DFT results

Q: What does r2SCAN give for the (110) surface of BaYAg2 in P4/mmm (5.3 Å film)?
A: The γ_surf is 0.7 J/m^2.